RPBE on rescaled r²SCAN geometries run on RuAl [Pm-3m], free-standing 1.17 nm diameter [100] nanowire, 24 atoms per repeat, as Al12Ru12 (remark: functionals differ widely on its moments) finished: maximum atomic magnetic moment = 0.53 μ_B, lowest signed atom-resolved magnetic moment (positive along the largest moment) = -0.02 μ_B, net total of the atom-resolved magnetic moments (24-atom cell) = 1.13 μ_B
PBEsol on r²SCAN+rVV10 geometries run on substrate-free HfO2 film with a thickness of 3 cation layers, cut parallel to the (111) plane of the polar Pca21 crystal, polar along c, added OH⁻/H⁺ ion pairs at 1 per 45 Å² cell, anion on the positive face and cation on the negative (remark: not checked against measurements) finished: γ_surf (mean of both faces, relative to the crystal and free H2O at 0 K) = 1.0 J/m², total energy referenced to the bulk monoclinic (P21/c) crystal and isolated H2O molecules at T = 0 K = 529.1 meV per cation, energy of the uncleaved crystal above the bulk monoclinic phase (space group P21/c) = 60.0 meV per cation, H2O uptake energy of the bare film, normalised to the number of charge pairs placed on its faces (negative if favourable) = -1.916 eV
DFT (r2SCAN) run on 3C-SiC:P (F-43m, 0.926% of C sites, [P] = 4.5×10²⁰ cm⁻³), periodic dopants in charge state q = 0, undoped lattice parameters from r2SCAN, w/o SOC (remark: not checked against measurements) finished: penetration of the Fermi level into the rigid conduction band of the undoped host filled with as many electrons = 0.305 eV, rigid-band density of states at the Fermi level of the undoped host at the same electron concentration = 2.3e+21 per eV per cm³
rev-vdW-DF2 run on WO2Cl2* + H* → WO2Cl* + HCl* on Si-terminated tetragonal WSi2(112) finished: W-Cl bond length in the transition state (breaking bond) = 2.68 angstrom, length of the forming Cl-H bond in the transition state = 1.46 angstrom, TS imaginary mode frequency with a frozen slab (absolute value) = 191 cm^-1, net charge on the adsorbate at the saddle point (Bader partitioning) = -1.63 e, zero-point vibrational energy correction to the forward reaction barrier = -0.09 eV
ωB97M(2)//PBE0-D3(BJ) run on gas-phase reaction YCp3 → YCp2 + Cp (remark: not checked against measurements) finished: DH_298 (bond dissociation enthalpy) = 405.1 kJ mol⁻¹
r²SCAN+rVV10 run on Ca-doped polar orthorhombic Hf0.5Zr0.5O2 (Pca2₁) with Ca on 3.12% of cation sites and charge-compensating vacancies on 1.56% of O sites, (001) film, -3% biaxial strain, Zr16Hf15CaO63 SQS cell, homogeneous polarization switching with polar and spacer layers interchanged (remark: this method missed its lab check; real films switch at far lower fields) finished: intrinsic switching field from the maximum slope of the energy path, forward = 11.1 MV/cm, intrinsic Ec from the steepest slope of the path (backward) = 10.6 MV/cm
rev-vdW-DF2 run on Ru(acac)2(ad) + O(ad) → Ru(CH3C(O)CHC(CH2)O)(acac)(ad) + OH(ad) on the (0001) face of ruthenium, acac: acetylacetonate finished: C-H bond length in the transition state (breaking bond) = 1.47 angstrom, length of the forming H-O bond in the transition state = 1.36 angstrom, TS imaginary mode frequency with a frozen slab (absolute value) = 1469 cm^-1, net charge on the adsorbate at the saddle point (Bader partitioning) = -1.61 e, zero-point vibrational energy correction to the forward reaction barrier = -0.18 eV
DFT (r2SCAN) run on α-quartz SiO2(10-10) with 7.6 vicinal silanols per nm², recoil ejection of H from the surface, kick along the outward normal to the H atom, which has 1 H-O bond to the surface and is outermost, 1.31 nm² cell at 0 K finished: interatomic distance in the H–O bond to the surface before momentum transfer = 0.98 angstrom, pre-kick Bader charge of the kicked H = 0.71 e, average Bader charge on the bonded O neighbours prior to recoil = -1.51 e